Computed values

According to RPBE//rev-vdW-DF2, the bond-breaking step MoOF4* → MoF4* + oxygen adatom on molybdenum (110) with a preadsorbed CH3 density of 7.1 nm⁻² (surface cell area 1.12 nm²) (remark: the layer rearranges into a higher form than its reference, and a lower one may exist; any barrier to entering the layer is left out) has an apparent activation energy relative to the gas-phase reactant of 0.97 eV. According to r2SCAN+rVV10//rev-vdW-DF2, the reaction Al(CH3CH(CH2)CH3)2(Cp)* → Al(CH3CH(CH2)CH3)(Cp)* + CH3CH(CH2)CH3* on Al-terminated Ni2Al3(10-11) (remark: the same calculation in rev-vdW-DF2 missed its lab check) has an apparent activation energy relative to the gas-phase reactant of -1.79 eV. According to RPBE//rev-vdW-DF2, the reaction SiH2F2* → SiH2F* + F* on Pt(111) (remark: it probably has a faster way to split; only an estimate, as no saddle converged; a reactant or product has no intact minimum) has an apparent activation energy relative to the gas-phase reactant of 1.27 eV. According to RPBE//rev-vdW-DF2, the reaction Rh(EtCp)(cod)* → Rh(EtCp)* + cod* on Rh(111) precovered with 10.2 H per nm² (1.57 nm² cell, cod: 1,5-cyclooctadiene) (remark: any barrier to entering the layer is left out; DFT didn't follow the whole path) has an apparent activation energy relative to the gas-phase reactant of 2.39 eV.